Simulation summary

Within PBEsol, KLaO6Sn2 in I-42m (under biaxial strain of -0.75% in the (001) plane) is found to have an electron band mass of 0.33 m_e.
When unstrained CdF2 (Fm-3m) is measured, the electron mass is 0.4 m_e. cubic CdF2 (keeping the CaF2 lattice) was studied in PBE, where its electron band mass equals 0.38 m_e.
BiSi2TaO8 in I-4m2 was studied in r²SCAN, where its electron band mass equals 1.41 m_e.
Within vdW-DF-cx, Zn2NBr in P3m1 (remark: doubtful: the gap is so narrow that the bands may be inverted) is found to have an electron band mass of 0.06 m_e.
Within PBEsol, beta-Ge3N4 in P63/m is found to have an electron band mass of 0.25 m_e.
ordered SnHf0.5Ti0.5O3 in I4mm was studied in RPBE (remark: doubtful), where its electron band mass equals 1.04 m_e.
Within LDA, ordered Ta1.5Nb0.5O5 in Pm (under biaxial strain of -1.6% in the (001) plane) is found to have an electron band mass of 0.43 m_e.
AgCl4Cu3 in P-43m was studied in LDA, where its electron band mass equals 0.24 m_e.
A 2D sheet of GeSb2Se2Te2 (biaxial in-plane strain ε = -0.75%) was studied in RPBE (remark: doubtful), where its electron band mass equals 0.14 m_e.
Within PBEsol+D3, Zn4TeSe3 in P-43m (at 8 GPa) is found to have an electron band mass of 0.11 m_e.
Within WC, MgS3Zn2 in P3m1 is found to have an electron band mass of 0.18 m_e.
As2Li3O6Sb in C2/m was studied in r²SCAN, where its electron band mass equals 0.43 m_e.
Within PBE, InSc2GaN4 in I-4m2 is found to have an electron band mass of 0.27 m_e.
rhombohedral Al4C3 (+1.6% biaxial strain parallel to (0001), zero out-of-plane strain) was studied in PW91 (remark: doubtful), where its electron band mass equals 0.34 m_e.
Within PBEsol, O6Si2Sn in C222 is found to have an electron band mass of 0.65 m_e.
Within SCAN, h-BN (under biaxial strain of -1.5% in the (0001) plane) is found to have an electron band mass of 0.53 m_e.
O7SiY2Zr in Cm was studied in PBE, where its electron band mass equals 0.51 m_e.
Within PBEsol, AlAs3GaIn in Pmm2 (under uniaxial strain of -0.75% in the [001] direction) is found to have an electron band mass of 0.04 m_e.
ordered NaTa0.5Nb0.5O3 in P4/mmm was studied in PBE (remark: doubtful), where its electron band mass equals 0.41 m_e.
Within AM05, BeCd2HgTe4 in Pm (under biaxial strain of +1.5% in the (010) plane) is found to have an electron band mass of 0.06 m_e.
Within PBE, ordered Sn0.5Si0.5O2 in C2 (at 1.5 GPa) is found to have an electron band mass of 0.62 m_e.
Within PBEsol, BiLi2O6Sb in R3 is found to have an electron band mass of 0.45 m_e.
Within AM05, BaO3P in P2_1/c (remark: doubtful) is found to have an electron band mass of 4.20 m_e.
ordered Mg0.25Cd0.25Zn0.5S in Pm was studied in PBE, where its electron band mass equals 0.18 m_e.
ordered In0.5Al0.5P0.75As0.25 in R3m was studied in LAK, where its electron band mass equals 0.32 m_e.
Within mBJ, HfZrO4 in Pc is found to have an electron band mass of 1.68 m_e.
Within rev-vdW-DF2, I6PbSn in R3 (under uniaxial strain of -2.4% in the [11-20] direction) (remark: doubtful) is found to have an electron band mass of 0.82 m_e.
Within PBE, BaNCTeCl in P21/m is found to have an electron band mass of 1.64 m_e.
Within SCAN, F6Na3Sc in Fm-3m is found to have an electron band mass of 0.60 m_e.
AgCl2Na in P-3m1 was studied in LDA, where its electron band mass equals 0.37 m_e.
ordered Ge0.5Sn0.5O2 in Cmmm was studied in PW91, where its electron band mass equals 0.19 m_e.
Br2ClTl3 in P-6m2 (under biaxial strain of +2.4% in the (0001) plane) was studied in PBE, where its electron band mass equals 0.30 m_e.